Computed values

Compound & Space group & Theory & Remark & Result & lab value \\
\hline
MnMo2Cl6 & P42/mmc & r²SCAN+U & - & largest atomic moment 4.46 μB; magnetisation 0.00 T; lead of parallel spins over the best other order -317 meV per magnetic atom & - \\
NaMn2AlO4 & I-42m & r²SCAN & - & largest atomic moment 3.94 μB; magnetisation 0.00 T; lead of parallel spins over the best other order -116 meV per magnetic atom & - \\
tetragonal CuNi3O4 & No. 129 & PBE+U & - & largest atomic moment 1.68 μB; magnetisation 0.00 T; size of the spin polarisation at Fermi level 0.0 %; lead of parallel spins over the best other order -52 meV per magnetic atom & - \\
Sc2CBr & P63/mmc & r²SCAN & - & largest atomic moment 0.09 μB; magnetisation 0.07 T; size of the spin polarisation at Fermi level 34 %; lead of parallel spins over the best other order 5.8 meV per magnetic atom & - \\
cubic manganese monochloride & No. 221 & r²SCAN+U+rVV10 & - & largest atomic moment 5.03 μB; magnetisation 0.00 T; lead of parallel spins over the best other order -196 meV per magnetic atom & - \\
tetragonal chromium(II) oxide & No. 123 & r²SCAN & the magnetic order is undecided & largest atomic moment 2.79 μB; magnetisation 0.00 T & - \\
tetragonal Mn2CoGe2 & No. 139 & r²SCAN & - & largest atomic moment 3.33 μB; magnetisation 0.00 T; size of the spin polarisation at Fermi level 0.0 %; lead of parallel spins over the best other order -69.7 meV per magnetic atom & - \\
Mo3Mn4P4 & Amm2 & r²SCAN & - & largest atomic moment 4.08 μB; magnetisation 0.00 T; size of the spin polarisation at Fermi level 0.0 %; lead of parallel spins over the best other order -54 meV per magnetic atom & - \\
tetragonal Sr-122 & No. 139 & r²SCAN & - & largest atomic moment 2.86 μB; magnetisation 0.00 T; size of the spin polarisation at Fermi level 0.0 %; lead of parallel spins over the best other order -225.9 meV per magnetic atom & ordered moment = 0.94 μB (for Fe) \\